{"compound": "AgCuF6", "space_group": "R-3", "method": "PBEsol+U", "largest single-site spin moment (m_max) [μ_B]": 0.959}
{"compound": "Ti3Nb3Ge4", "space_group": "C2", "system": "Al substituting for Ge (site 1 of 3), 1 in 12", "method": "HSE", "ΔE_sub [eV]": 0.81}
{"compound": "Y3NiIn5", "space_group": "P-62m", "system": "(10-10) facet, 6.4 Å thick layer", "method": "r²SCAN", "vacuum work function [eV]": 3.75}
{"compound": "Cr2CoB2", "space_group": "P4/mbm", "method": "SevenNet-l3i5 (machine-learned potential)", "lowest ω_opt(Γ) (< 0 if imaginary) [cm⁻¹]": 161.2}
{"compound": "TiMo8", "space_group": "C2/m", "system": "(100) facet, 6.0 Å thick layer", "method": "GGA-PBEsol", "surface energy [J/m2]": 3.46}
{"compound": "Sc2PAs", "space_group": "R-3m", "method": "r2SCAN+rVV10+SOC", "density of states N(E) averaged over approximately EF ± 0.4 eV [states/eV per atom]": 0.123}
{"compound": "SrHOI", "space_group": "C2/m", "system": "neutral H vacancy, 32-atom cell", "method": "HSE", "calculated largest Eg near the Fermi energy [eV]": 2.562, "calculated energy separation between the highest filled and lowest empty states [eV]": 2.466, "net spin magnetization integrated over the cell [μ_B]": 1, "largest single-site spin moment (m_max) [μ_B]": 0.695}
{"compound": "BaPbCl4", "space_group": "P4/mmm", "system": "(101) facet, 16.3 Å thick layer", "method": "DFT-LDA", "remark": "doubtful: it includes the strain energy of another functional's geometry", "surface energy [J/m2]": 0.28}
{"compound": "NbCl3I", "space_group": "C2/m", "system": "Se_Cl (2-fold site), site fraction 1/18", "method": "HSE06+D3(BJ)", "calculated energy separation between the highest filled and lowest empty states [eV]": 0.676, "net spin magnetization integrated over the cell [μ_B]": 1, "largest single-site spin moment (m_max) [μ_B]": 0.593}
{"compound": "Rh3Sn", "space_group": "Pm-3m", "method": "r²SCAN", "density of states N(E) averaged over approximately EF ± 0.4 eV [states/eV per atom]": 0.972}
{"compound": "LaFe4Cu3O12", "space_group": "Im-3", "system": "La_Cu⁰, periodic cell with 40 atoms", "method": "HSE12s", "remark": "doubtful", "net spin magnetization integrated over the cell [μ_B]": 30, "largest single-site spin moment (m_max) [μ_B]": 4.075}
{"compound": "Ba2V5O9", "space_group": "P4/mmm", "system": "P_O (site 4 of 4), site fraction 1/18", "method": "GGA-PBEsol", "ΔE_sub [eV]": 6.65}
{"compound": "HfCuGe2", "space_group": "P4/nmm", "system": "(101) facet, 3.5 Å thick layer", "method": "rev-vdW-DF2", "vacuum work function [eV]": 4.58}
{"compound": "Sn3P4", "space_group": "R-3m", "system": "(11-20) facet, 4.1 Å thick layer", "method": "r²SCAN", "mean nearest-neighbour (NN) spacing [angstrom]": 2.343, "slab thickness d between the centres of the outermost atoms [angstrom]": 2.772, "shortest nearest-neighbor distance [angstrom]": 2.169}
{"compound": "Cu2Sb-type MnAlGe", "space_group": "P4/nmm", "system": "As_Al, site fraction 1/8", "method": "MACE-MPA-0 (machine-learned potential)", "ΔE_sub [eV]": 0.66}
{"compound": "WSTe", "space_group": "R3m", "method": "MGGAC", "direction-averaged hole mass mh (harmonic mean) [m₀]": 0.778}